Computed values

## portlandite (CaH₂O₂)
PBE+D3(BJ) results
remark: doubtful
shortest H–neighbor distance in the first coordination shell: 0.973 angstrom
longest center-to-vertex distance in the H coordination polyhedron: 0.973 angstrom

## LaHO2 (P21/m)
r2SCAN results
shortest H–neighbor distance in the first coordination shell: 0.967 angstrom
longest center-to-vertex distance in the H coordination polyhedron: 0.967 angstrom